Computed values

## Nb diffusion along the coincidence interface of Rh(111) with Ti-terminated TiN(111), matched at 16:13 surface cells, rotated by 13.9°, TiN strained by -0.4% and -0.4%
DFT (PBEsol) results
remark: the same calculation in r2SCAN missed its lab check; an idealized interface; metastable, as the host can rebuild around the defect
migration barrier of the pair of substitutional Nb and a vacancy on Rh sites (along [-101]): 2.14 eV
migration barrier of the pair of substitutional Nb and a vacancy on Rh sites (along [1-21]): 2.14 eV